First-principles data

We ran PBEsol on a Fe-for-Cu substitution (4-fold site) in Ca2Cu3NiAs4 (P-4m2) (1 in 12) and found that its electronic DOS in a window of about ±0.4 eV centered on the Fermi energy is 0.406 states/eV per atom, its spin polarization P close to the Fermi level is -1.01 %, its total magnetization of the cell is 2.732 Bohr magnetons and its maximum atom-resolved spin moment is 2.148 Bohr magnetons.
We ran r2SCAN+SOC on the neutral Se vacancy (site 1 of 4) in TiSn2TaSe8 (C2/m) (24-atom cell) and found that its electronic DOS in a window of about ±0.4 eV centered on the Fermi energy is 0.357 states/eV per atom.
When ScCu4ZnAl2 (P4/mmm) is calculated with LDA, the electronic DOS in a window of about ±0.4 eV centered on the Fermi energy is 0.384 states/eV per atom.
We ran HSE06 on Cu7Si (Fm-3m) and found that its electronic DOS in a window of about ±0.4 eV centered on the Fermi energy is 0.187 states/eV per atom.
When Cu substituting for Ni in Rh2NiSn (Fm-3m) (1 in 8) is calculated with PBEsol, the electronic DOS in a window of about ±0.4 eV centered on the Fermi energy is 1.138 states/eV per atom, the spin polarization P close to the Fermi level is -41.28 %, the total magnetization of the cell is 6.923 Bohr magnetons and the maximum atom-resolved spin moment is 0.608 Bohr magnetons.
When a neutral Ru vacancy in LaRuSn (C2/m) (36-atom cell) is calculated with rev-vdW-DF2, the electronic DOS in a window of about ±0.4 eV centered on the Fermi energy is 0.547 states/eV per atom.
We ran PBEsol on K2Sc2As2O (I4/mmm) and found that its electronic DOS in a window of about ±0.4 eV centered on the Fermi energy is 0.203 states/eV per atom.
We ran HSEsol on Ti6TaMoCu4 (I4/mmm) and found that its electronic DOS in a window of about ±0.4 eV centered on the Fermi energy is 0.927 states/eV per atom and its frequency of the highest optical mode at Γ in the computed cell is 280.2 cm^-1.
When a Li-for-Zn substitution in SrAu3Zn2 (P6/mmm) (16.7% Li) is calculated with PBEsol+D3(BJ), the electronic DOS in a window of about ±0.4 eV centered on the Fermi energy is 0.387 states/eV per atom.
When La3Ga3Al (P-1) is calculated with HSE06, the electronic DOS in a window of about ±0.4 eV centered on the Fermi energy is 0.529 states/eV per atom.
We ran PBEsol on a Ni-for-Pd substitution in PdAu7 (Fm-3m) (1 in 4) and found that its electronic DOS in a window of about ±0.4 eV centered on the Fermi energy is 0.345 states/eV per atom.
We ran HSE06 on a Ga-for-Cu substitution in CaCuO2 (P4/mmm) (1 in 8) and found that its electronic DOS in a window of about ±0.4 eV centered on the Fermi energy is 0.120 states/eV per atom.